DFT results

compound; symmetry; system; theory; remark; result
Y3C2; P-3m1; (11-20) facet, slab thickness = 7.2 Å; PET-MAD-S 1.6 (machine-learned potential); -; surface energy 1.5 J/m^2
In4N3P; P3m1; Cd-on-In substitution (CdIn) (site 2 of 4), 1 out of 16; DFT-r2SCAN; doubtful; energy of substitution 0.9 eV
SbTeBr; P3m1; atomically thin sheet, number of layers: 1; r²SCAN+D3(BJ); -; "average nearest-neighbor distance 2.982 Å; geometric thickness (center to center of the outermost atoms) 3.516 Å; lattice parameter a 4.187 Å"
MgMnC2O6; R-3; Fe substituting for Mn, 1 in 4; PBEsol+DMFT; -; "maximum long-time d-shell magnetic moment in the paramagnetic phase 4.864 μB; largest unscreened (instantaneous) d-shell local moment 4.878 μB"
Fe7PdB4; Immm; short dopant–dopant distance; DFT-HSE06; doubtful: it includes the strain energy of another functional's geometry; binding energy Eb of the defect pair (negative for attraction) 0.093 eV
Ca2Rh3As; R-3m; neutral B interstitial (B_i), 24-atom supercell; DFT-r2SCAN; -; displacement d_max of the most displaced host atom 0.612 Å
SnZnSSe; P3m1; atomically thin sheet, N = 2 layers; r²SCAN+rVV10; -; cleaving energy 0.3 J/m^2
marcasite-type RuN2; -; -; rSCAN; -; density of states N(E) averaged over approximately EF ± 0.4 eV 0.450 states/eV per atom
In5AlSb6; P3m1; neutral Li interstitial (Li_i), 36-atom host supercell, chemical potentials taken from the elemental phases; DFT-r2SCAN; doubtful; defect formation enthalpy ΔHf -0.1 eV
Ta2PdSe6; C2/m; neutral Pd-on-Se antisite (site 3 of 3), 27-atom cell, from the pure elements; rVV10; -; defect formation enthalpy ΔHf 1.4 eV
Zr3Ti2N5; I4/mmm; -; r²SCAN+D3(BJ)-ATM; -; V/N 11 Å³/atom
La2IrAg; R-3m; (11-20) facet, slab thickness = 8.4 Å; DFT-r2SCAN; -; "average nearest-neighbor distance 2.857 Å; slab thickness d between the centres of the outermost atoms 6.800 Å; minimum nearest-neighbour distance 2.730 Å"
GaAlSTeSe; P1; -; DFT-PBEsol; -; V/N 26 Å³/atom
Rh3In4; R-3m; -; HSE12s; -; calculated VBM–CBM gap 0.0 eV
Au2Cu3In; P-62m; -; PET-OMat-S (machine-learned potential); -; ΔEf 0.0 eV/atom
NbVSb4; Cm; (010) facet, slab thickness = 3.6 Å; DFT-HSE06; -; magnetic moment 0.2 Bohr magnetons per atom